DFT results

1. AsH3 adsorbed on the clean m-HfO2(-111) surface, coverage 0.76 per nm², intact: HSE06-D3//r2SCAN+rVV10 (remark: not checked against measurements) adsorption energy (negative if bound) -0.76 eV
2. Ga(acac)3 on an unpassivated Cu(111) surface, coverage 0.67 per nm², intact: vdW-DF2 (remark: the same calculation in r2SCAN+rVV10 missed its lab check) adsorption energy (negative if bound) -0.62 eV
3. EtOH adsorbed on bare wurtzite ZnO(10-10), coverage 0.75 per nm², intact: RPBE-D3//r2SCAN+rVV10 adsorption energy (negative if bound) -1.46 eV
4. atomic F adsorbed on hydroxylated anatase TiO2(001), with 4.7 terminal OH per nm², coverage 0.78 per nm²: HSE06-D3//r2SCAN+rVV10 (remark: not checked against measurements; the real surface's reconstruction is left out) adsorption energy (negative if bound) -1.52 eV, adsorption energy (against half a free F2 molecule) -0.75 eV
5. CH2F2/Si(100)-(2×1)-H (one H bonded to each dimer atom), coverage 0.85 per nm², intact: r2SCAN+rVV10 (remark: not checked against measurements) adsorption energy (negative if bound) -0.22 eV
6. CF2 adsorbed on α-quartz SiO2(0001) with 9.7 geminal silanols per nm², coverage 0.70 per nm², intact: RPBE-D3//r2SCAN+rVV10 (remark: the same calculation in r2SCAN+rVV10 missed its lab check; at best metastable, as a reacted form is lower in r2SCAN+rVV10) adsorption energy (negative if bound) -0.18 eV
7. Mo(CO)6 adsorbed on fluorinated β-Ga2O3(010) with 2.9 terminal and 8.7 bridging F per nm², coverage 0.73 per nm², intact: rev-vdW-DF2//r2SCAN+rVV10 (remark: not checked against measurements; the surface is metastable, as it has a lower form) adsorption energy (negative if bound) -0.72 eV
8. Al(CH3)3 adsorbed on Al-terminated γ-TiAl(110): rev-vdW-DF2 (remark: this method missed its lab check; some starts fell apart, so it may be short-lived) adsorption energy (negative if bound) -0.98 eV, formation energy (against Al(s), CH4(g) and H2(g)) 1.03 eV
9. tBuCOOH adsorbed on hydroxylated monoclinic ZrO2(-111), with 4.5 bridging OH per nm², coverage 0.75 per nm², intact: ωB97M-V//r2SCAN+rVV10 (remark: not checked against measurements; at best metastable, as a reacted form is lower in r2SCAN+rVV10) adsorption energy (negative if bound) -1.51 eV
10. CH3F adsorbed on bare α-Al2O3(0001), coverage 0.73 per nm², intact: r2SCAN+rVV10 (remark: not checked against measurements) adsorption energy (negative if bound) -1.08 eV
11. IrH(PF3)4 adsorbate on Ir(111): optB88-vdW//rev-vdW-DF2 (remark: the same calculation in rev-vdW-DF2 missed its lab check; some starts fell apart, so it may be short-lived) adsorption energy (negative if bound) -0.89 eV, formation energy (against Ir(s), HF(g), PH3(g) and H2(g)) -9.03 eV
12. AlMe2(OiPr) adsorbed on Si0.5Ge0.5(100)-(2×1), with one Cl on each dimer atom, coverage 0.82 per nm², intact: RPBE-D3//r2SCAN+rVV10 (remark: not checked against measurements; one random arrangement of the alloy; counts from the monomer, though the vapour can be largely dimers; at best metastable, as a reacted form is lower in r2SCAN+rVV10) adsorption energy (negative if bound) -0.42 eV
13. Ga(NMe2)3 adsorbed on bare amorphous InGaZnO4, coverage 0.86 per nm², intact: rev-vdW-DF2//r2SCAN+rVV10 (remark: not checked against measurements; the gap nearly closes, so it's sensitive to the cell and method; one small patch, and a learned potential made the glass; counts from the monomer, though the vapour can be largely dimers; a bond of the surface opens) adsorption energy (negative if bound) -3.58 eV
14. SiI2 on the Si-terminated C49-TiSi2(021) surface (a < c < b): r2SCAN+rVV10//rev-vdW-DF2 (remark: the same calculation in rev-vdW-DF2 missed its lab check; an adsorbate has partly split; some starts fell apart, so it may be short-lived) adsorption energy (negative if bound) -2.58 eV, formation energy (against HI(g), SiH4(g) and H2(g)) -2.40 eV
15. SiH2Cl2 adsorbate on CoSi2(111), Si-terminated: RPBE//rev-vdW-DF2 (remark: the same calculation in rev-vdW-DF2 missed its lab check) adsorption energy (negative if bound) 0.18 eV, formation energy (against HCl(g), SiH4(g) and H2(g)) -1.24 eV
16. CH3NHCH2CH2N(CH3)CH3 adsorbed on the Ni/Si-terminated NiSi(111) surface: optB88-vdW//rev-vdW-DF2 (remark: the same calculation in rev-vdW-DF2 missed its lab check) adsorption energy (negative if bound) -1.89 eV, formation energy (against CH4(g), NH3(g) and H2(g)) 3.07 eV